Calculated properties

According to r2SCAN+rVV10, dicobalt hexacarbonyl tert-butylacetylene adsorbed on fluorinated rutile SnO2(110), with 4.7 terminal F and 4.7 bridging F per nm² (coverage 0.78 × 10¹⁴ cm⁻², molecular state) (remark: the gap nearly closes, so it's sensitive to the cell and method) has an E_ads,nl (nonlocal dispersion part of the adsorption energy) of -0.70 eV.